Task: estimate the r²SCAN ΔSCF on r²SCAN+rVV10 geometries result for a Mo atom (in ClMoO2; bonded to 2 O and Cl, and to Ge of the surface) of the adsorbed product of the step Ge-H* + MoO2Cl2 → Ge-MoO2Cl* + HCl on hydrogen-passivated Ge(111) surface with one H per outermost Ge atom (coverage 0.80 per nm²) (remark: not checked against measurements; the product may have lower forms; less sure for a transition metal in a compound).
Answer: Mo 3d5/2 core-level shift excluding final-state screening (vs. Mo coordinated to 2 O and 2 Cl in MoO2Cl2 gas) -1.33 eV